1. Pt2Cu2Zn [R-3m]: DFT-PBEsol (remark: without LO-TO splitting) highest phonon wavenumber at q = 0 (without LO–TO splitting) 245 cm-1
2. C8H7BrO2Ru [P-1]: rVV10 (remark: without LO-TO splitting) highest phonon wavenumber at q = 0 (without LO–TO splitting) 3184 cm-1
3. Hf2NbO8Ti [No. 8]: SevenNet-l3i5 (machine-learned potential) (remark: without LO-TO splitting) highest phonon wavenumber at q = 0 (without LO–TO splitting) 742 cm-1
4. HfMgZn [No. 129]: PET-OMat-S (machine-learned potential) (remark: without LO-TO splitting) highest phonon wavenumber at q = 0 (without LO–TO splitting) 250 cm-1
5. C6H2Cl2O4 [P21/c], at 6 GPa: rVV10 (remark: without LO-TO splitting) highest phonon wavenumber at q = 0 (without LO–TO splitting) 2904 cm-1
6. Na2CdBr4 [Cmmm]: SevenNet-l3i5 (machine-learned potential) (remark: without LO-TO splitting) highest phonon wavenumber at q = 0 (without LO–TO splitting) 167 cm-1
7. C14H12N2O4 [P-1], at 1.5 GPa: rVV10 (remark: without LO-TO splitting) highest phonon wavenumber at q = 0 (without LO–TO splitting) 3165 cm-1
8. Au2CuSn [Fm-3m], at 6 GPa: DFT-PBEsol (remark: without LO-TO splitting) highest phonon wavenumber at q = 0 (without LO–TO splitting) 145 cm-1
9. HfSiZr [No. 139]: PET-OMat-S (machine-learned potential) (remark: without LO-TO splitting) highest phonon wavenumber at q = 0 (without LO–TO splitting) 315 cm-1
10. AlN4P4Sb7 [No. 156]: PET-OMat-S (machine-learned potential) (remark: without LO-TO splitting) highest phonon wavenumber at q = 0 (without LO–TO splitting) 594 cm-1
11. IrNiPt [No. 156]: SevenNet-0 (machine-learned potential) (remark: without LO-TO splitting) highest phonon wavenumber at q = 0 (without LO–TO splitting) 247 cm-1
12. Fe2CuCo2NiGa2 [P-4m2]: DFT-PBEsol (remark: without LO-TO splitting) highest phonon wavenumber at q = 0 (without LO–TO splitting) 285 cm-1